Calculated properties

compound & system & theory & remark & result \\
\hline
amorphous In-Ga-Zn-O (In:Ga:Zn = 1:1:2) & 18 Ga atoms, defect-free, melt-quenched sample 1 & r2SCAN & not checked against measurements; a learned potential made the glass & mean initial-state Ga 1s binding-energy shift (of the 15 bonded to 4 O, relative to the mean of all) -0.03 eV; mean initial-state Ga 1s binding-energy shift (of the 3 bonded to 5 O, relative to the mean of all) 0.15 eV \\
low-density amorphous structure of InGaZnO$_4$ at 4.75 grams per cubic centimetre & 24 Ga atoms, defect-free, melt-quenched sample 1 & r2SCAN & not checked against measurements; a learned potential made the glass & mean initial-state Ga 1s binding-energy shift (of the 22 bonded to 4 O, relative to the mean of all) -0.01 eV \\
amorphous In-Ga-Zn oxide (In:Ga:Zn = 4:1:1) & 12 Ga atoms, defect-free, quenched sample 4 & r2SCAN & not checked against measurements; a learned potential made the glass & mean initial-state Ga 1s binding-energy shift (of the 3 bonded to 4 O, relative to the mean of all) 0.10 eV; mean initial-state Ga 1s binding-energy shift (of the 6 bonded to 5 O, relative to the mean of all) -0.03 eV; mean initial-state Ga 1s binding-energy shift (of the 3 bonded to 6 O, relative to the mean of all) -0.05 eV \\
amorphous In-Ga-Zn-O (In:Ga:Zn = 5:1:6) & 6 Ga atoms, defect-free, melt-quenched sample 4 & r2SCAN & not checked against measurements; a learned potential made the glass & mean initial-state Ga 1s binding-energy shift (of the 5 bonded to 4 O, relative to the mean of all) 0.04 eV \\